r2SCAN with HSE06 band edges gives Mg on Y's site in Rb2TbYO4 (P-3m1) (in the growth that favours it most) a charge-state +1 formation energy (E_F at the VB maximum) of 1.35 eV, a charge-state 0 formation energy (E_F at the VB maximum) of 1.82 eV and a charge-state -1 formation energy (E_F at the VB maximum) of 3.16 eV.
r2SCAN with HSE06 band edges gives interstitial F in Ba(BF4)2 (C2/m) an unpaired-spin count for q = +1 of 0.00, an unpaired-spin count for q = 0 of 1 and an unpaired-spin count for q = -1 of 0.00.